Simulation summary

| Formula | Symmetry | Method | Hole effective mass (harmonic mean over directions) [m_e] |
|---|---|---|---|
| K2TlLi3I3Br3 | Cm | rev-vdW-DF2 | 0.916 |